First-principles data

crystal  space group  method  calculated band gap [eV]
Cu2SnS3  No. 9  r2SCAN+rVV10  0.0
CrNbRuSe6  No. 8  r2SCAN+rVV10  0.0
TlSn2Sb  No. 59  r2SCAN+rVV10  0.0
PtTi2O6  No. 14  r²SCAN  1.5
BiNbReO6  P21  HSE  2.0
Li5Cu14Au4As2Cl3  No. 123  r²SCAN  0.0
ilmenite-type ZnGeO3  R-3  HSE  4.4
Mn2Te2Se  No. 194  HSE06+D3  0.0
NbP2Se7  No. 167  r2SCAN+rVV10  0.0
Ir2WO6  No. 33  B3LYP  1.5
SnPO3Cl3  No. 2  HSE  4.7
CsK2NaGe2Si2  No. 62  HSE  1.9
Sc2Te3  No. 70  HSE  0.7
GeSiH2  No. 198  HSE06 with spin-orbit coupling  3.7
K2NiF4-type Ca2SiO4  -  DD-RSH-CAM  7.9
Cs4ON10  No. 5  HSE  2.1